Calculated properties

## (010) ScTe$_5$ surface (Cmcm)
the study of adsorption in HSE06+D4 (starting from r2SCAN+rVV10's structures) results
H adsorption energy (HSE06+D4): 0.43 eV

## (101) HfZrP surface (Pnma)
the study of adsorption in HSE06+D4 (starting from r2SCAN's structures) results
H adsorption energy (HSE06+D4): -1.50 eV

## (012) NiPt$_3$Si$_4$ surface (P2$_1$/m)
the study of adsorption in HSE06+D4 (starting from r2SCAN's structures) results
H adsorption energy (HSE06+D4): -0.93 eV
E$_{ads}$ of CH$_3$ (HSE06+D4): -0.81 eV
difference in adsorption energies (H minus CH$_3$) at the HSE06-D4 level: -0.12 eV

## L12 Cu3Au (Pm-3m), (111) surface
the study of adsorption in HSE06+D4 (starting from r2SCAN's structures) results
H adsorption energy (HSE06+D4): -0.34 eV
S adsorption energy (HSE06+D4): -1.33 eV
HSE06+D4 adsorption energy difference (H minus S): 0.99 eV

## (001) Ba$_4$Pd$_3$ surface (C2/m)
the study of adsorption in HSE06+D4 (starting from r2SCAN's structures) results
H adsorption energy (HSE06+D4): -0.85 eV

## (010) HfTi$_3$N surface (Pmn2$_1$)
the study of adsorption in HSE06+D4 (starting from r2SCAN's structures) results
H adsorption energy (HSE06+D4): -1.30 eV

## (110) clinopyroxene CaZnGe$_2$O$_6$ surface, slab: large
the study of adsorption in HSE06+D4 (starting from r2SCAN's structures) results
H adsorption energy (HSE06+D4): 0.664 eV

## (120) ordered Mg$_{0.5}$Zn$_{0.5}$O surface (Pna2$_1$)
the study of adsorption in HSE06+D4 (starting from r2SCAN's structures) results
remark: at this coverage
H adsorption energy (HSE06+D4): 0.498 eV

## (100) Ti$_4$C$_2$O surface (C2/m)
the study of adsorption in HSE06+D4 (starting from r2SCAN's structures) results
H adsorption energy (HSE06+D4): -1.64 eV

## Sc4ZrNi2Bi (I4/mcm), (001) surface
the study of adsorption in HSE06+D4 (starting from r2SCAN's structures) results
H adsorption energy (HSE06+D4): -1.09 eV
E$_{ads}$ of CO (HSE06+D4): -4.02 eV
difference in adsorption energies (H minus CO) at the HSE06-D4 level: 2.92 eV

## (100) MoGe surface (P2$_1$3)
the study of adsorption in HSE06+D4 (starting from r2SCAN's structures) results
H adsorption energy (HSE06+D4): -0.47 eV

## Zr4TiN5 (I4/m), (001) surface
the study of adsorption in HSE06+D4 (starting from r2SCAN's structures) results
H adsorption energy (HSE06+D4): -0.28 eV

## (0001) eta-Hf$_3$N$_2$ surface (R$\bar{3}$m)
the study of adsorption in HSE06+D4 (starting from r2SCAN's structures) results
H adsorption energy (HSE06+D4): -1.62 eV

## InGaN2 (Pmc21), (110) surface
the study of adsorption in HSE06+D4 (starting from r2SCAN's structures) results
H adsorption energy (HSE06+D4): -1.32 eV

## (001) anti-Ruddlesden-Popper Sr$_4$Sb$_2$O surface (I4/mmm)
the study of adsorption in HSE06+D4 (starting from r2SCAN+rVV10's structures) results
remark: at this coverage
H adsorption energy (HSE06+D4): 1.17 eV

## (510) Dy$_{13}$Tl$_2$ surface (C2/m)
the study of adsorption in HSE06+D4 (starting from r2SCAN's structures) results
H adsorption energy (HSE06+D4): -1.32 eV